First-principles data

Crystal & Space group & Case & Method & Remark & Result \\
\hline
ordered Sn$_{0.5}$Si$_{0.5}$O$_2$ & Cmmm & - & PBEsol+U & - & hole effective mass m$_h$* harmonically averaged over directions 1.353 mₑ \\
ordered NbS$_{0.5}$Se$_{1.5}$ & P-3m1 & - & PBE+D3(BJ) & - & V/N 20.6 Å3/atom \\
Ru$_2$Si$_5$ & P4/mmm & - & GGA-PBE & - & V/N 15.1 Å3/atom \\
HfTiCN & R3m & on the lattice of HfZrCN & revPBE & - & DOS near E$_F$ (about ±0.2 eV) 0.329 states/eV per atom \\
NiCu5Al2 & R-3m & -2% biaxial strain in the (11-20) plane & MACE-MPA-0 (machine-learned potential) & - & V/N 12.0 Å3/atom \\
ordered Hf$_{1.5}$Zr$_{1.5}$AlN & Amm2 & under biaxial strain of +2.4% in the (100) plane & GGA-PBE & - & DOS near E$_F$ (about ±0.2 eV) 0.522 states/eV per atom \\
MgGe$_3$Zn$_2$O$_6$ & P3m1 & - & r²SCAN+rVV10 & - & m$_e$* 0.41 mₑ \\
MnFePtNi & Pmmm & - & GGA-PBEsol & - & V/N 12.3 Å3/atom \\
ordered Hf$_{0.25}$Zr$_{0.25}$Ti$_{0.5}$O$_2$ & Amm2 & - & GGA-PBE & - & V/N 10.8 Å3/atom \\
Li$_3$Ni$_3$AgO$_8$ & R-3m & +3% biaxial strain parallel to (0001), zero out-of-plane strain & GGA-PBEsol & - & magnetic moment 0.20 Bohr magnetons per atom \\
Gd2O3 & P-3m1 & on the lattice of La2O3 & PET-OMat-S+D3(BJ) (machine-learned potential) & - & C$_{11}$ 129.6 GPa; C$_{12}$ 58.09 GPa; C$_{13}$ 40.53 GPa; C$_{33}$ 108.4 GPa; C$_{44}$ 37.71 GPa \\
ScRh & Pm-3m & on the lattice of YRh & SCAN & doubtful & mean magnitude of the group velocity on the Fermi surface 4.625 10⁵ m/s \\
LaCoAl$_2$ & Cmmm & - & revTPSS & - & DOS near E$_F$ (about ±0.2 eV) 0.959 states/eV per atom \\
K$_8$LiAlP$_4$ & C2/m & under biaxial strain of +1% in the (010) plane & SevenNet-l3i5 (machine-learned potential) & - & energy relative to the unstrained structure 0.582 meV per atom; average in-plane normal stress (+ tensile, − compressive) 0.248 GPa \\
SnSSe & R3m & - & PBE+D3(BJ) & - & mass density 5.647 g/cm³; average nearest-neighbor distance 2.706 Å; unit-cell parameter a 3.721 Å; lattice parameter c 16.91 Å; ⟨d$_{NN}$⟩ (Sn site, 6-fold coordination) 2.722 Å \\
ordered MnGa$_{0.5}$Al$_{0.5}$ & Pmmm & ferromagnetic order & RPBE & - & DOS near E$_F$ (about ±0.4 eV) 0.557 states/eV per atom; DOS spin polarization near E$_F$ -38.23 %; maximum site-projected spin moment 2.584 μB \\